First-principles data

r2SCAN+rVV10 run on clean (100) surface of TiN, reaction [C2F3O2]* + MoO2Cl2 → Cl* + [C2F3O2]MoO2Cl* at a full inhibitor layer of CF3COOH (bound by CF3COOH → C2O2F3* + ½ H2; 5.6 per nm²), less one molecule per cell,, slab cell with a surface area of 1.78 nm² (remark: an unconfirmed saddle) finished: net Bader charge of the reacting Ti atom at the TS = 1.91 e, net Bader charge of the reacting O atom at the TS = -1.24 e, net Bader charge of the reacting Mo atom at the TS = 2.48 e, net Bader charge of the reacting Cl atom at the TS = -0.61 e